Relaxed structures from a DFT study of Al on C's site next to Al on C's site in C (Fd-3m)

They can include metastable forms and reference structures, such as a clean host or a free molecule. Learned potentials proposed many of the starting structures, and made any amorphous part.

A periodic cell (Al2C254, charge -1, net moment 1 μB), relaxed in DD-r2SCAN (17.3% exact exchange):
256
Lattice="-7.0916 7.0916 7.0916 7.0916 -7.0916 7.0916 7.0916 7.0916 -7.0916" pbc="T T T"
C 6.213 6.196 -6.19
C 7.095 5.314 -5.31
C 5.321 7.09 -5.316
C 6.2 4.432 -4.429
C 4.432 6.206 -4.433
C 4.433 9.747 -4.433
C 7.077 3.551 -3.545
C 5.315 5.32 -3.548
C 8.845 5.337 -3.543
C 3.549 7.096 -3.548
C 3.551 10.63 -3.546
C 10.538 3.639 -3.422
C 2.667 2.663 -2.658
C 6.196 2.659 -2.659
C 4.43 4.429 -2.665
C 7.948 4.452 -2.653
C 2.666 6.211 -2.664
C 6.197 6.211 -2.661
C 4.433 7.978 -2.662
C 2.667 9.742 -2.659
C 9.65 2.731 -2.614
C 3.549 1.772 -1.77
C 7.076 1.775 -1.769
C 10.514 1.814 -1.764
C 5.314 3.542 -1.776
C 1.788 3.556 -1.77
C 3.548 5.313 -1.784
C 7.075 5.328 -1.775
C 5.315 7.091 -1.779
C 3.548 8.859 -1.775
C 1.787 10.621 -1.77
C 8.797 3.575 -1.744
C 2.669 0.885 -0.878
C 6.198 0.888 -0.885
C 9.714 0.894 -0.873
C 0.921 2.675 -0.855
C 4.431 2.659 -0.884
C 7.946 2.667 -0.869
C 11.511 2.659 -0.895
C 2.664 4.433 -0.887
C 6.195 4.427 -0.891
C 9.735 4.444 -0.876
C 4.427 6.189 -0.906
C 2.653 7.971 -0.898
C 4.435 9.746 -0.886
C 0.046 -0.008 0.043
C 3.552 -0.005 0.007
C 7.086 0.003 0.001
C 10.636 0.006 -0.005
C 1.794 1.774 0.02
C 5.315 1.772 0.004
C 8.841 1.774 0.013
C 12.408 1.765 0.004
C 3.548 3.545 0.003
C 7.074 3.543 0.009
C 10.63 3.547 0.002
C 0 3.554 0.013
C 1.768 5.313 -0.004
C 5.315 5.303 -0.017
C 3.54 7.062 -0.035
C 1.753 8.862 -0.018
C 5.318 8.861 -0.008
C 0.003 10.629 0.005
C 3.556 10.622 0.013
C 4.403 7.936 0.842
C 2.673 -0.896 0.899
C 6.209 -0.88 0.886
C 9.754 -0.882 0.883
C 0.914 0.882 0.912
C 4.434 0.885 0.892
C 7.969 0.891 0.893
C 11.522 0.885 0.887
C -0.886 2.657 0.889
C 2.669 2.66 0.897
C 6.196 2.66 0.894
C 9.746 2.658 0.888
C 0.883 4.431 0.892
C 4.429 4.43 0.887
C 7.974 4.427 0.887
C 2.643 6.195 0.875
C 6.2 6.178 0.858
C 0.857 7.971 0.867
C 2.648 9.723 0.877
C 0.893 11.516 0.895
C 1.706 7.063 1.744
C 5.318 7.056 1.72
C 3.447 8.741 1.679
C 3.556 -1.785 1.788
C 10.64 -1.772 1.772
C 7.118 -1.744 1.773
C 1.787 -0.003 1.789
C 5.319 0 1.776
C 8.871 0.01 1.773
C 0.004 1.771 1.779
C 3.551 1.773 1.78
C 7.085 1.773 1.778
C 10.638 1.773 1.773
C 1.773 3.545 1.777
C 5.315 3.545 1.778
C 8.864 3.542 1.774
C -0.018 5.31 1.776
C 3.539 5.317 1.772
C 7.092 5.306 1.765
C -1.778 7.095 1.777
C -0.015 8.864 1.768
C -1.776 10.632 1.778
C 1.777 10.628 1.782
C 6.258 7.921 2.5
C 6.246 -2.622 2.641
C 2.559 7.933 2.588
C 9.755 -2.655 2.658
C 2.648 -2.649 2.688
C 0.881 -0.878 2.668
C 4.435 -0.887 2.665
C 7.994 -0.869 2.656
C -0.888 0.888 2.661
C 2.667 0.886 2.668
C 6.203 0.888 2.662
C 9.755 0.89 2.657
C 0.886 2.659 2.662
C 4.433 2.66 2.663
C 7.978 2.657 2.66
C -0.896 4.425 2.659
C 2.654 4.431 2.661
C 6.205 4.43 2.662
C -2.66 6.203 2.66
C 0.855 6.188 2.652
C 4.419 6.214 2.66
C -0.896 7.978 2.66
C -2.66 9.749 2.662
C 0.866 9.755 2.656
Al 4.599 9.534 2.877
C 5.318 -1.765 3.549
C 8.88 -1.756 3.545
C -0.005 0.005 3.546
C 7.094 0.005 3.545
C -1.773 1.772 3.545
C 1.775 1.773 3.547
C 5.318 1.774 3.547
C 8.866 1.772 3.545
C -0.006 3.541 3.546
C 3.546 3.546 3.545
C 7.096 3.54 3.548
C -1.777 5.315 3.547
C 1.75 5.305 3.545
C -3.543 7.089 3.547
C -0.015 7.088 3.544
C 3.423 7.083 3.505
C -1.778 8.863 3.547
C 1.728 8.876 3.535
C -3.543 10.638 3.543
C 7.127 -3.499 3.551
C 3.548 0.002 3.551
C 5.317 5.315 3.554
C 4.015 8.17 4.24
Al 5.749 8.196 4.214
C 8.004 -2.632 4.431
C 2.653 -0.875 4.44
C 6.204 -0.881 4.433
C 0.885 0.89 4.432
C 4.433 0.889 4.432
C 7.976 0.887 4.429
C -0.888 2.657 4.431
C 2.663 2.662 4.428
C 6.204 2.657 4.431
C -2.658 4.427 4.433
C 0.877 4.426 4.428
C 4.431 4.432 4.434
C 8.005 4.407 4.437
C -4.422 6.197 4.434
C -0.893 6.204 4.431
C 2.623 6.192 4.425
C -2.659 7.977 4.434
C 0.866 7.981 4.429
C 6.258 -4.272 4.489
C 4.403 -2.614 4.474
C 6.254 6.132 4.465
C 7.093 -1.762 5.322
C 3.54 -1.738 5.349
C 1.771 0.007 5.318
C 5.315 0.006 5.32
C 8.862 0.001 5.312
C 0.002 1.774 5.314
C 3.549 1.775 5.315
C 7.087 1.773 5.313
C -1.772 3.543 5.319
C 1.779 3.546 5.309
C 5.321 3.544 5.32
C -3.54 5.312 5.324
C -0.006 5.318 5.316
C 3.544 5.324 5.313
C 7.137 5.276 5.327
C -5.303 7.084 5.327
C -1.777 7.091 5.319
C 1.751 7.091 5.319
C 7.155 -5.272 5.371
C 5.318 -3.492 5.355
C 5.454 6.936 5.475
C 6.2 -2.631 6.233
C 0.882 -0.884 6.202
C 4.427 -0.867 6.222
C 7.974 -0.883 6.203
C -0.887 0.886 6.2
C 2.666 0.892 6.2
C 6.197 0.888 6.199
C 0.903 2.663 6.188
C 4.432 2.66 6.204
C 7.973 2.65 6.197
C -4.419 4.42 6.215
C -0.883 4.433 6.199
C 2.663 4.436 6.2
C 6.213 4.418 6.214
C -6.181 6.192 6.218
C -2.655 6.205 6.205
C 0.877 6.206 6.204
C 4.44 6.184 6.227
C 6.254 -6.238 6.279
C 1.768 -1.769 7.097
C 5.315 -1.756 7.108
C 0.002 -0.003 7.081
C 3.548 0.011 7.097
C 7.075 0.002 7.083
C 1.789 1.774 7.075
C 5.315 1.775 7.09
C 0.027 3.545 7.063
C 3.548 3.547 7.091
C -5.302 5.307 7.103
C -1.773 5.323 7.088
C 1.777 5.324 7.087
C 5.317 5.295 7.115
C -0.845 2.677 7.941
C 4.429 -2.659 7.98
C 2.664 -0.886 7.978
C 6.195 -0.881 7.984
C 0.913 0.888 7.951
C 4.43 0.892 7.981
C 2.663 2.661 7.974
C 6.2 2.656 7.979
C -2.633 4.424 7.987
C 0.897 4.44 7.971
C 4.435 4.421 7.989
C 0.035 1.768 8.817
C -1.651 3.606 8.805
C 5.315 -3.55 8.865
C 3.548 -1.776 8.865
C 1.788 -0.003 8.854
C 3.548 1.776 8.864
C 1.778 3.55 8.861
C 0.921 -0.918 9.735
C 2.667 0.885 9.748
C 0.892 2.663 9.748
C 2.669 -2.67 9.751
C 1.794 -1.793 10.637
C 0.064 -0.052 10.591
C 1.787 1.78 10.631
C 0.926 0.89 11.521

A periodic cell (Al2C254), relaxed in r2SCAN:
256
Lattice="-7.1201 7.1201 7.1201 7.1201 -7.1201 7.1201 7.1201 7.1201 -7.1201" pbc="T T T"
C 6.228 6.224 -6.223
C 7.124 5.336 -5.336
C 5.339 7.12 -5.336
C 6.23 4.448 -4.449
C 4.451 6.231 -4.449
C 7.117 3.559 -3.559
C 5.341 5.339 -3.563
C 3.565 7.126 -3.56
C 2.679 2.676 -2.67
C 4.451 4.446 -2.677
C 7.999 4.453 -2.666
C 2.68 6.24 -2.674
C 6.228 6.23 -2.674
C 4.451 8.012 -2.673
C 2.671 9.789 -2.669
C 9.739 2.695 -2.624
C 3.563 1.78 -1.78
C 7.11 1.779 -1.777
C 1.797 3.577 -1.78
C 5.339 3.554 -1.786
C 8.862 3.563 -1.751
C 3.565 5.336 -1.792
C 7.115 5.339 -1.785
C 5.34 7.117 -1.789
C 3.56 8.899 -1.782
C 1.783 10.676 -1.775
C 10.606 1.78 -1.735
C 2.676 0.891 -0.884
C 6.225 0.891 -0.89
C 9.749 0.892 -0.856
C 0.924 2.697 -0.855
C 4.45 2.668 -0.891
C 7.987 2.671 -0.873
C 6.225 4.439 -0.9
C 2.677 4.453 -0.891
C 0.89 6.239 -0.888
C 4.448 6.213 -0.912
C 2.666 8.006 -0.9
C 0.004 -0.005 0.009
C 3.563 -0.005 0.004
C 7.114 0.004 0.001
C 10.662 0 0.018
C 1.795 1.783 0.016
C 5.336 1.778 0.001
C 8.875 1.78 0.021
C -0.001 3.577 0.018
C 3.562 3.558 0
C 7.107 3.554 0.004
C 1.777 5.338 -0.002
C 5.339 5.319 -0.024
C 3.556 7.091 -0.036
C 1.771 8.898 -0.008
C 0.003 10.676 0.004
C 4.424 7.964 0.84
C 6.233 -0.88 0.887
C 9.786 -0.889 0.898
C 0.895 0.891 0.897
C 4.45 0.889 0.892
C 7.999 0.894 0.901
C 11.563 0.89 0.9
C -0.891 2.676 0.9
C 2.677 2.669 0.898
C 6.222 2.668 0.894
C 9.784 2.67 0.897
C 4.448 4.443 0.885
C 8.008 4.442 0.887
C 0.888 4.453 0.898
C -0.895 6.24 0.901
C 2.661 6.219 0.882
C 6.227 6.196 0.85
C 0.879 8.006 0.887
C -0.89 9.789 0.892
C 2.672 9.76 0.893
C 0.898 11.563 0.898
C 5.339 7.075 1.707
C 3.489 8.769 1.71
C 3.572 -1.794 1.793
C 10.681 -1.78 1.783
C 7.148 -1.744 1.777
C 1.783 -0.005 1.784
C 5.34 0.002 1.781
C 8.903 0.012 1.786
C -0.001 1.78 1.784
C 3.562 1.778 1.783
C 7.113 1.78 1.786
C 10.677 1.784 1.786
C -1.785 3.562 1.786
C 1.779 3.558 1.783
C 5.335 3.554 1.778
C 8.899 3.557 1.782
C -0.013 5.336 1.786
C 3.553 5.332 1.774
C 7.119 5.322 1.763
C -1.781 7.126 1.786
C 1.742 7.091 1.777
C -0.003 8.899 1.781
C -1.779 10.677 1.783
C 1.793 10.667 1.793
C 6.275 -2.62 2.645
C 2.619 7.964 2.645
C 2.672 -2.673 2.7
C 9.796 -2.665 2.67
C 0.886 -0.887 2.674
C 4.452 -0.888 2.673
C 8.026 -0.868 2.669
C -0.892 0.89 2.672
C 2.671 0.889 2.671
C 6.227 0.893 2.673
C 9.793 0.896 2.672
C -2.671 2.669 2.673
C 0.888 2.668 2.671
C 4.449 2.667 2.671
C 8.008 2.669 2.672
C -0.898 4.446 2.672
C 2.664 4.443 2.67
C 6.229 4.44 2.664
C -2.67 6.231 2.672
C 0.867 6.213 2.669
C 4.44 6.222 2.661
C -0.894 8.012 2.673
C -2.669 9.79 2.671
C 0.887 9.787 2.673
C 5.327 5.324 3.548
C 7.164 -3.487 3.56
C 1.771 -1.772 3.562
C 5.341 -1.765 3.562
C 8.92 -1.756 3.56
C -0.002 0.001 3.558
C 3.56 0.002 3.561
C 7.122 0.009 3.561
C -1.781 1.78 3.56
C 1.78 1.778 3.557
C 5.339 1.78 3.56
C 8.9 1.783 3.562
C -3.558 3.557 3.562
C -0.008 3.554 3.56
C 3.557 3.554 3.556
C 7.119 3.556 3.56
C -1.784 5.339 3.562
C 1.755 5.319 3.56
C -3.558 7.12 3.56
C -0.01 7.117 3.561
C 3.486 7.075 3.56
C -1.781 8.9 3.56
C 1.764 8.898 3.562
C -3.555 10.682 3.556
C 3.489 -3.49 3.691
C 8.043 -2.63 4.448
C 0.889 0.891 4.446
C 4.451 0.893 4.448
C 8.009 0.894 4.449
C -0.893 2.668 4.447
C 2.673 2.668 4.444
C 6.228 2.668 4.45
C 0.879 4.439 4.446
C 8.015 4.443 4.449
C -4.444 6.224 4.449
C -0.895 6.23 4.449
C 2.629 6.196 4.448
C 6.221 6.183 4.442
C -2.67 8.011 4.45
C -0.894 9.788 4.448
C 6.279 -4.233 4.5
C 4.424 -2.62 4.496
C 2.666 -0.88 4.455
C 6.231 -0.879 4.452
C -2.67 4.448 4.451
C 4.443 4.44 4.45
C 0.878 8.008 4.452
C 4.232 7.96 4.5
C 7.125 -1.76 5.346
C 1.78 0.004 5.335
C 5.34 0.009 5.343
C 8.9 0.005 5.336
C 0.002 1.779 5.331
C 3.565 1.78 5.334
C 7.118 1.782 5.339
C -1.78 3.559 5.338
C 1.783 3.554 5.328
C 5.339 3.556 5.34
C -3.557 5.336 5.345
C -0.006 5.339 5.336
C 3.542 5.322 5.34
C 7.124 5.331 5.345
C -5.332 7.115 5.345
C -1.783 7.121 5.339
C 1.759 7.114 5.346
C 7.18 -5.268 5.401
C 5.339 -3.487 5.385
C 3.556 -1.744 5.369
C 5.267 7.059 5.401
C 4.44 -4.441 6.238
C 2.661 -2.662 6.241
C 0.89 -0.892 6.221
C 4.448 -0.868 6.247
C -0.889 0.888 6.219
C 2.68 0.894 6.22
C 6.228 0.894 6.23
C -2.668 2.667 6.228
C 0.906 2.671 6.208
C 4.451 2.669 6.229
C 8.006 2.666 6.227
C -4.444 4.442 6.239
C 2.666 4.442 6.229
C 6.228 4.443 6.236
C -0.887 4.453 6.22
C -6.23 6.228 6.232
C -2.667 6.233 6.227
C 0.88 6.228 6.232
C 6.221 -6.222 6.277
C 6.227 -2.63 6.264
C 4.422 6.195 6.265
C 5.327 -5.328 7.136
C 3.553 -3.554 7.128
C 1.777 -1.778 7.122
C 5.339 -1.756 7.141
C 0.005 -0.006 7.1
C 3.565 0.012 7.124
C 7.115 0.005 7.121
C -1.779 1.778 7.105
C 1.8 1.78 7.096
C 5.341 1.783 7.121
C -3.548 3.547 7.134
C 0.028 3.563 7.084
C 3.561 3.557 7.12
C -5.334 5.333 7.127
C -1.779 5.348 7.112
C 1.781 5.342 7.118
C 5.336 5.324 7.136
C 4.448 -2.665 8.017
C 2.677 -0.889 8.007
C 0.923 0.892 7.97
C 4.451 0.896 8.014
C -0.845 2.695 7.96
C 2.675 2.67 8.005
C -2.641 4.447 8.013
C 4.45 4.442 8.018
C 0.9 4.458 8.002
C -4.444 6.221 8.018
C 0.043 1.78 8.827
C -1.65 3.63 8.83
C 3.562 -1.78 8.902
C 1.797 0 8.883
C 3.565 1.784 8.898
C 1.787 3.566 8.894
C -0.841 0.84 9.573
C 2.677 -2.678 9.791
C 0.924 -0.925 9.763
C 2.679 0.89 9.784
C 0.897 2.679 9.781
Al -2.464 2.462 9.998
C 0.059 -0.061 10.608
C 1.795 -1.796 10.677
C 1.795 1.792 10.668
Al -1.185 1.183 11.277
C 0.936 0.898 11.562

A periodic cell (Al2C254, charge -1, net moment 1 μB), relaxed in r2SCAN:
256
Lattice="-7.1201 7.1201 7.1201 7.1201 -7.1201 7.1201 7.1201 7.1201 -7.1201" pbc="T T T"
C 6.238 6.221 -6.214
C 7.123 5.336 -5.331
C 5.342 7.119 -5.337
C 4.45 6.231 -4.451
C 4.451 9.786 -4.451
C 6.225 4.45 -4.447
C 7.105 3.565 -3.559
C 5.337 5.342 -3.562
C 8.88 5.358 -3.557
C 3.564 7.124 -3.562
C 3.565 10.673 -3.56
C 10.581 3.654 -3.436
C 2.678 2.673 -2.669
C 6.22 2.67 -2.67
C 4.448 4.447 -2.675
C 7.98 4.47 -2.663
C 2.677 6.236 -2.675
C 6.222 6.236 -2.671
C 4.451 8.01 -2.672
C 2.677 9.781 -2.669
C 9.689 2.742 -2.625
C 3.563 1.779 -1.777
C 7.104 1.782 -1.776
C 10.557 1.82 -1.773
C 1.796 3.571 -1.777
C 5.335 3.556 -1.783
C 8.833 3.589 -1.751
C 3.562 5.335 -1.791
C 7.103 5.349 -1.782
C 5.337 7.119 -1.786
C 3.562 8.895 -1.783
C 1.795 10.664 -1.777
C 2.681 0.889 -0.881
C 6.223 0.891 -0.888
C 9.753 0.898 -0.877
C 0.924 2.685 -0.858
C 4.449 2.669 -0.888
C 7.978 2.678 -0.872
C 11.557 2.67 -0.899
C 6.219 4.444 -0.895
C 2.675 4.451 -0.891
C 9.774 4.462 -0.879
C 4.445 6.214 -0.91
C 2.664 8.003 -0.902
C 4.453 9.785 -0.889
C 0.046 -0.008 0.043
C 3.566 -0.005 0.007
C 7.114 0.003 0.001
C 10.679 0.007 -0.005
C 1.801 1.781 0.021
C 5.336 1.779 0.004
C 8.877 1.781 0.013
C 12.458 1.772 0.004
C 0 3.568 0.013
C 3.562 3.56 0.003
C 7.102 3.557 0.009
C 10.673 3.561 0.002
C 1.775 5.334 -0.004
C 5.336 5.324 -0.017
C 3.555 7.09 -0.035
C 1.76 8.897 -0.018
C 5.339 8.897 -0.009
C 0.003 10.671 0.005
C 3.57 10.665 0.013
C 4.419 7.969 0.845
C 2.684 -0.9 0.903
C 6.234 -0.884 0.89
C 9.794 -0.885 0.886
C 0.917 0.886 0.916
C 4.452 0.889 0.895
C 8.001 0.895 0.897
C 11.568 0.888 0.89
C -0.89 2.668 0.893
C 2.679 2.67 0.901
C 6.221 2.671 0.898
C 9.785 2.669 0.892
C 0.886 4.449 0.895
C 4.447 4.448 0.89
C 8.006 4.445 0.891
C 2.654 6.219 0.878
C 6.224 6.203 0.861
C 0.86 8.003 0.871
C 2.659 9.761 0.88
C 0.897 11.562 0.899
C 5.34 7.084 1.727
C 3.461 8.776 1.686
C 3.57 -1.793 1.795
C 7.147 -1.751 1.781
C 10.682 -1.779 1.779
C 1.795 -0.002 1.797
C 5.341 0 1.783
C 8.907 0.01 1.78
C 0.004 1.778 1.786
C 3.565 1.78 1.788
C 7.114 1.78 1.785
C 10.68 1.781 1.78
C 1.78 3.559 1.784
C 5.336 3.559 1.785
C 8.9 3.556 1.781
C -0.018 5.331 1.783
C 3.553 5.338 1.779
C 7.12 5.327 1.772
C -1.785 7.124 1.784
C 1.713 7.092 1.751
C -0.015 8.899 1.775
C -1.783 10.675 1.786
C 1.784 10.671 1.79
C 6.282 7.954 2.509
C 2.569 7.965 2.598
C 2.659 -2.66 2.699
C 9.794 -2.666 2.668
C 6.271 -2.633 2.651
C 0.885 -0.882 2.68
C 4.453 -0.891 2.676
C 8.026 -0.872 2.666
C -0.891 0.892 2.672
C 2.677 0.889 2.679
C 6.228 0.892 2.673
C 9.794 0.894 2.668
C 0.89 2.669 2.673
C 4.451 2.671 2.674
C 8.01 2.667 2.671
C -0.899 4.442 2.669
C 2.665 4.448 2.672
C 6.23 4.448 2.673
C -2.671 6.228 2.671
C 0.858 6.213 2.662
C 4.437 6.239 2.671
C -0.9 8.01 2.67
C -2.671 9.788 2.672
C 0.869 9.794 2.667
Al 4.615 9.573 2.888
C 3.437 7.113 3.52
C 1.734 8.912 3.548
C 7.155 -3.513 3.566
C 5.339 -1.771 3.563
C 8.916 -1.763 3.559
C -0.005 0.006 3.56
C 3.562 0.003 3.566
C 7.122 0.005 3.559
C -1.78 1.779 3.559
C 1.782 1.781 3.561
C 5.34 1.781 3.561
C 8.902 1.779 3.56
C -0.006 3.555 3.56
C 3.56 3.56 3.56
C 7.125 3.554 3.563
C -1.784 5.336 3.561
C 1.757 5.327 3.559
C 5.338 5.336 3.568
C -3.557 7.118 3.561
C -0.016 7.117 3.558
C -1.785 8.899 3.561
C -3.557 10.681 3.557
Al 5.773 8.231 4.23
C 4.033 8.202 4.258
C 8.036 -2.643 4.448
C 0.888 0.894 4.45
C 8.008 0.891 4.447
C -0.892 2.668 4.449
C 2.674 2.672 4.446
C 6.229 2.668 4.449
C 0.881 4.443 4.446
C -0.897 6.228 4.449
C 2.633 6.217 4.442
C 0.869 8.013 4.447
C 6.282 -4.289 4.506
C 4.419 -2.625 4.492
C 2.664 -0.878 4.457
C 6.229 -0.884 4.45
C 4.451 0.892 4.45
C -2.668 4.445 4.451
C 4.448 4.45 4.452
C 8.037 4.424 4.455
C -4.44 6.222 4.452
C 6.279 6.156 4.484
C -2.67 8.009 4.451
C 7.122 -1.769 5.343
C 1.778 0.007 5.339
C 5.337 0.006 5.341
C 8.898 0.001 5.334
C 0.002 1.781 5.335
C 3.564 1.782 5.336
C 7.115 1.78 5.335
C -1.779 3.557 5.34
C 1.786 3.56 5.33
C 5.342 3.558 5.342
C -3.554 5.333 5.345
C -0.006 5.339 5.337
C 3.558 5.345 5.334
C 7.166 5.297 5.348
C -5.324 7.112 5.348
C -1.784 7.12 5.341
C 1.758 7.12 5.341
C 7.185 -5.293 5.393
C 5.34 -3.506 5.376
C 3.555 -1.745 5.37
C 5.477 6.963 5.498
C 0.886 -0.887 6.227
C 4.445 -0.87 6.247
C 8.006 -0.886 6.227
C -0.891 0.89 6.225
C 2.677 0.896 6.224
C 6.222 0.891 6.224
C 0.906 2.674 6.212
C 4.45 2.671 6.229
C 8.005 2.661 6.222
C -4.437 4.437 6.24
C 6.238 4.435 6.239
C -0.886 4.45 6.224
C 2.673 4.454 6.225
C -6.205 6.217 6.244
C -2.665 6.23 6.23
C 0.881 6.231 6.229
C 6.279 -6.264 6.305
C 6.224 -2.641 6.257
C 4.459 6.21 6.251
C 1.775 -1.776 7.126
C 5.336 -1.763 7.136
C 0.002 -0.003 7.109
C 3.562 0.011 7.126
C 7.103 0.002 7.111
C 1.796 1.781 7.103
C 5.337 1.782 7.119
C 0.027 3.56 7.091
C 3.562 3.561 7.119
C -5.323 5.329 7.132
C -1.78 5.344 7.116
C 1.784 5.345 7.115
C 5.339 5.317 7.144
C 4.447 -2.67 8.012
C 2.675 -0.889 8.01
C 6.219 -0.885 8.016
C 0.916 0.892 7.983
C 4.448 0.896 8.013
C -0.849 2.689 7.974
C 2.674 2.672 8.006
C 6.225 2.667 8.011
C -2.644 4.441 8.019
C 4.453 4.439 8.021
C 0.901 4.457 8.003
C -1.659 3.62 8.84
C 5.336 -3.565 8.901
C 3.562 -1.783 8.901
C 1.796 -0.003 8.89
C 0.035 1.774 8.853
C 3.563 1.783 8.9
C 1.785 3.564 8.896
C 2.679 -2.68 9.79
C 0.924 -0.921 9.775
C 2.678 0.889 9.787
C 0.895 2.673 9.787
C 0.065 -0.052 10.633
C 1.801 -1.8 10.679
C 1.794 1.787 10.673
C 0.931 0.894 11.567
